{"formula": "intermetallic Au7Ag2In2", "sg": "#12", "case": "[001] axis strained uniaxially by +1%", "xc": "DFT-r2SCAN", "calculated band gap [eV]": 0.00}
{"formula": "barium yttrium sulfide (Ba7Y3S2)", "sg": "#65", "xc": "DFT-PBEsol", "volume [Å³/atom]": 43.8}
{"formula": "Sr2Pb4O4BrCl3", "sg": "P1", "xc": "GW (G0W0 from r2SCAN)", "calculated band gap [eV]": 3.54}
{"formula": "Rh (elemental rhodium)", "case": "+2% equibiaxial strain in (110)", "xc": "SevenNet-0 (machine-learned potential)", "energy relative to the unstrained cell [meV/atom]": 11.39, "mean in-plane stress, positive in tension [GPa]": 6.332}
{"formula": "ordered RbK0.5Na0.5CuP", "sg": "#6", "xc": "DFT-PBEsol", "mean electron effective mass [m_e]": 0.43}
{"formula": "intermetallic Mo3Co2Ni", "sg": "#187", "xc": "DFT-PBEsol", "net magnetic moment [μB/atom]": 0.14}
{"formula": "AgBrMg2O6", "sg": "#146", "xc": "SevenNet-l3i5 (machine-learned potential)", "remark": "without LO-TO splitting", "highest zone-center phonon frequency [cm-1]": 545}
{"formula": "ordered MgSnTe0.75S0.25Se", "sg": "#1", "xc": "DFT-HSE06", "calculated band gap [eV]": 1.10}